Simulation summary

Crystal	Symmetry	System	Method	Remark	Result	observed
In3GaAs4	P-43m	neutral As vacancy, 32-atom cell, from the pure elements	DFT (PBEsol)	doubtful: it includes the strain energy of another functional's geometry	formation energy 2.49 eV	-
ordered MoS$_{0.5}$Se$_{0.5}$Te	P3m1, #156	point defect $\mathrm{Bi_{Mo}}$ (next to 6 Te), substitution level 1/8	rev-vdW-DF2	-	calculated gap between filled and empty levels 0.000 eV	-
GaScAl2B2N6	Cm	-	PET-OMAD-S+D3(BJ) (machine-learned potential)	doubtful: the cell and its end members may not have kept one structure	energy of mixing from GaAl3B2N6 and GaSc3B2N6 in the Cm structure 28.93 meV/atom	-
ordered Ta$_{0.5}$Nb$_{0.5}$Ru(110) surface	P4/mmm, #123	thickness t = 6.5 Å	DFT (PBEsol)	-	work function 4.88 eV	-
Mn$_{2}$AsPS$_{6}$	-	2D form	BLYP	-	calculated band gap 0.20 eV	-
ordered AlP$_{0.25}$As$_{0.25}$Sb$_{0.5}$	R3m, #160	point defect $\mathrm{Ge_{P}}$, substitution level 1/4	DFT (PBE)	-	substitution energy 1.40 eV	-
ordered Cd$_{0.5}$Zn$_{0.5}$Se$_{0.5}$Te$_{0.5}$(11$\bar{2}$0) surface	P3m1, #156	thickness t = 6.4 Å	PET-OMAD-S+D3(BJ) (machine-learned potential)	-	surface energy 0.43 J/m2	-
MnFeCo3Ni3	P-4m2	Cu substituting for Co (next to 4 Co, 4 Fe and 4 Ni), 8.33% Cu	DFT (PBEsol)	-	density of states within about 0.4 eV of the Fermi level 1.166 states/eV per atom; spin polarisation near the Fermi level -6.06 %; net spin moment of the cell 44.1 μB; largest spin moment on one atom 2.838 μB	-
ordered SrHf$_{0.5}$Zr$_{0.5}$O$_{3}$	C2/m, #12	-	DFT (PBE)	-	volume 14.1 Å³/atom	-
NiO$_{8}$ICl	R3, #146	-	r2SCAN+rVV10	-	calculated widest gap near the Fermi level 2.044 eV; calculated gap between filled and empty levels 2.044 eV	-
InGa6AlN8	Pm	neutral In interstitial, 32-atom cell, from the pure elements	PET-OMat-S (machine-learned potential)	-	formation energy 8.62 eV	-
Sn$_{2}$SiGe$_{3}$	P3m1, #156	point defect $\mathrm{In_{Sn}}$ (next to 3 Ge and 1 Si), substitution level 1/8	rev-vdW-DF2	-	density of states within about 0.4 eV of the Fermi level 0.150 states/eV per atom	-
WMoS3O	-	sheet	PET-MAD-S 1.6 (machine-learned potential)	-	energy of mixing from WMoO4 and WMoS4 as such sheets 36.89 meV/atom	-
BaAuInAs$_{2}$	P3m1, #156	point defect $\mathrm{Au_{As}}^{0}$ (3-fold site), 30-atom host supercell, chemical potentials taken from the elemental phases	SevenNet-l3i5 (machine-learned potential)	-	formation energy 0.56 eV	-
ZrRuP	Pnma	As substituting for P, 1 in 8	DFT (PBEsol)	-	substitution energy 0.92 eV	-
Al$_{3}$P$_{2}$As(11$\bar{2}$0) surface	P3m1, #156	thickness t = 3.9 Å	DFT (PBEsol)	-	ionization potential 5.91 eV	-
LiMg$_{2}$(10$\bar{1}$0) surface	P$\bar{3}$m1, #164	thickness t = 8.2 Å	DFT (PBEsol)	-	surface energy 0.65 J/m2	-
Co$_{2}$Pd	P$\bar{3}$m1, #164	point defect $\mathrm{Zn_{Co}}$, doped with 12.5% zinc	DFT (PBE)	-	density of states within about 0.4 eV of the Fermi level 1.155 states/eV per atom; spin polarisation near the Fermi level -66.64 %; net spin moment of the cell 12.92 μB; largest spin moment on one atom 1.783 μB	-
GeBiSbSe$_{4}$	R3m, #160	2D form, 1-layer	DFT-LDA	-	cleavage energy 0.36 J/m2	-
ordered In$_{0.5}$Al$_{1.5}$O$_{3}$	R3, #146	point defect $\mathrm{Sn_{Al}}$ (site 3 of 3), substitution level 1/12	PET-OMat-S (machine-learned potential)	-	substitution energy 5.48 eV	-
Cu$_{5}$Zn$_{2}$	R$\bar{3}$m, #166	-	PET-OMat-S (machine-learned potential)	-	lowest optical phonon at the zone centre (negative if imaginary) 45.36 cm⁻¹	-
θ-Al$_{2}$O$_{3}$(100) surface	C2/m, #12	thickness t = 17.2 Å	DFT (PBE)	-	electron affinity 2.50 eV	Al2O3 (phase not stated): electron affinity = 1.92 eV
TaNbVN$_{3}$	P3m1, #156	point defect $\mathrm{Na_{Ta}}$, substitution level 1/4	r2SCAN meta-GGA	-	lattice constant a 2.903 Å; lattice constant c 8.324 Å; mean distance from the doped site to its 6 nearest neighbours 2.273 Å; change in volume per atom -0.099 %	-
AgAu$_{2}$In	F222, #22	-	PET-OMat-S (machine-learned potential)	-	volume 18.9 Å³/atom	-
As$_{3}$P	R$\bar{3}$m, #166	-	DFT-LDA	-	bulk modulus 63 GPa	-
SnSi$_{3}$CGe$_{3}$	Pmm2, #25	-	r2SCAN meta-GGA	-	lattice constant a 3.759 Å; lattice constant b 7.710 Å; lattice constant c 5.349 Å	-
ordered Zn$_{0.5}$Cd$_{0.5}$SnAsP	P1, #1	-	PET-OMat-S (machine-learned potential)	-	volume 26.2 Å³/atom	-
GaAl$_{2}$P$_{3}$	Imm2, #44	point defect $\mathrm{As_{P}}$ (next to 2 Al and 2 Ga), substitution level 1/15	PET-OMAD-S (machine-learned potential)	-	substitution energy 0.25 eV	-
WMoC(001) surface	P2$_{1}$/c, #14	thickness t = 6.0 Å	DFT-LDA	-	density of states within about 0.2 eV of the Fermi level 0.724 states/eV per atom	-
ordered In$_{0.4}$Al$_{0.6}$As	C2, #5	-	DFT (PBEsol)	-	density 4.582 g/cm³; mean distance to the nearest neighbour 2.493 Å; lattice constant b 5.840 Å; lattice constant c 9.215 Å; β of the conventional cell 134.9 °; mean distance from Al to its 4 nearest neighbours 2.464 Å	-
Fe$_{3}$N	P6$_{3}$22, #182	point defect $\mathrm{C_{N}}$, doped with 16.7% carbon	DFT (PBEsol)	-	lattice constant a 4.577 Å; lattice constant c 4.264 Å; mean distance from the doped site to its 6 nearest neighbours 1.890 Å; change in volume per atom 0.028 %	-
ordered ZnS$_{0.5}$Te$_{0.5}$(11$\bar{2}$0) surface	P3m1, #156	thickness t = 6.1 Å	PET-OMat-S (machine-learned potential)	-	surface energy 0.18 J/m2	-